Simulation summary

Y2Ni2Sn, (100) film, about 7 Å thick (on the ordered crystal's own axes) | PBEsol+DMFT | calculated energy gap 0.00 eV
BaPb₄Te₂S₃ (Imm2, No. 44) | DFT (PBEsol) | calculated energy gap 0.60 eV
ScTi₅Co₆ (Immm, No. 71), (001) surface plane, 6.3 Å film | DFT (r2SCAN) (remark: doubtful) | calculated energy gap 0.00 eV
Cs₆RbKAu₄P₄ (Cm, No. 8) | LAK | calculated energy gap 1.07 eV
MgPb3S4 (R-3m), (11-20) surface, 6.1 Å film | DFT (LDA) | calculated energy gap 0.28 eV
MoGaO₃ (C2/c, No. 15) | hybrid DFT (HSE06) (remark: not the ground state) | calculated energy gap 1.84 eV
NaNi2In2 (P-1) | DFT (r2SCAN) | calculated energy gap 0.00 eV
Ca₂Ir₂In, (100)-oriented film, about 10 Å thick (on the ordered crystal's own axes), with Ba for the outermost Ca | GAM | calculated energy gap 0.00 eV
HfSn3S4Se4 (Cm), sheet, 2 layers | r²SCAN+D3(BJ) | calculated energy gap 0.76 eV
thortveitite-type Co₂As₂O₇, (110) surface plane, 9.9 Å film | HISS | calculated energy gap 5.03 eV
Sc₃CAs (Cmcm, No. 63) | DFT (PBEsol) | calculated energy gap 0.00 eV
Pd3Au3Ga2 (P-62m), (10-10) surface, 18.3 Å film | hybrid DFT (HSE06) | calculated energy gap 0.00 eV
CoPd₂Ge₇Sb (P1, No. 1) | hybrid DFT (HSE06) | calculated energy gap 0.00 eV
SnGeO₄ (Pmmm, No. 47), (100) surface plane, 7.6 Å film | HISS | calculated energy gap 3.07 eV
CsPbTlBr₆ (P312, No. 149), (112̄0) surface plane, 11.3 Å film | PBEsol+D3(BJ) | calculated energy gap 1.52 eV
LaY₄Ag (P4/mmm, No. 123), (110) surface plane, 10.1 Å film | hybrid DFT (HSE06) | calculated energy gap 0.00 eV